AlAu2Ca8 (C2/m, #12); r²SCAN; average volume per atom 32.0 Å^3/atom